First-principles data

- Pd at the Mo/TiN coincidence phase boundary, (110) plane of Mo against the Ti-terminated (111) plane of TiN, solute replacing the most open Mo atom, one per 0.98 nm², 14:13 surface-cell coincidence, 0.8° rotation, strain on TiN 0.2% and -2.7%: DFT-r2SCAN (remark: not checked against measurements; an idealized interface, with no sites tried inside the TiN) impurity segregation energy with respect to the substitutional position in bulk Mo (negative = attractive) -0.69 eV
- Ar impurity in the bcc-Mo Σ3(110) twist GB, segregation site: most compressed Mo, boundary area per solute atom = 0.84 nm²: DFT-r2SCAN (remark: this method missed its lab check) impurity segregation energy with respect to the substitutional position in bulk Mo (negative = attractive) 0.22 eV
- aluminum at the coincidence-lattice interface of molybdenum (110) with the nitrogen-terminated (0001) face of WC-type TaN, substitutional at the Mo site under greatest compression, 1.05 nm² per solute, 15:14 supercell matching, rotation 0.4°, in-plane strain in TaN of 1.4% and -0.7%: DFT-r2SCAN (remark: not checked against measurements; an idealized interface, with no sites tried inside the TaN) impurity segregation energy with respect to the substitutional position in bulk Mo (negative = attractive) 0.43 eV
- Bi at the Mo(110)/α-quartz SiO2(0001) coincidence interface with O-terminated SiO2, substituting for Mo 0.6 Å from the interface plane, one solute atom per 1.19 nm², matched at 17:6 surface cells, rotated by 4.7°, SiO2 strained by -0.9% and -4.3%: DFT-r2SCAN (remark: not checked against measurements; an idealized interface, with no sites tried inside the SiO2; the partner has distorted) impurity segregation energy with respect to the substitutional position in bulk Mo (negative = attractive) -1.69 eV